First-principles data

When interstitial H in amorphous In-Ga-Zn oxide (In:Ga:Zn = 1:4:1) (174-atom sample no. 2) is calculated with HSE06 (remark: a learned potential made the glass; not checked against measurements; the RPA puts such levels lower in energy), the depth of the (+1/-1) level below the conduction band edge with each charge state at its most stable site and only the hydride counted at -1 is -0.55 eV and the depth of the thermodynamic transition level ε(+1/-1) below the CBM, using the most stable site for each charge is -0.16 eV.
We ran r2SCAN + Landauer transport on the asymmetric 45.0° grain boundary (4 -4 1)/(-1 -14 10) (Σ99) in fluorite CoSi2 (remark: this method missed its lab check on pure metals' clean boundaries) and found that its Sharvin-corrected specific resistance is 2.24 fΩ m², its R̄ (incident from (4 -4 1) grain) is 64.3 %, its R̄ (incident from (-1 -14 10) grain) is 64.1 % and its Landauer G/A is 0.2867 ×10¹⁵ S/m².